DFT results

r2SCAN gives tetragonal Na2Au in I4/mcm a spin polarisation of the current, negative for the minority spin of 0.0 %.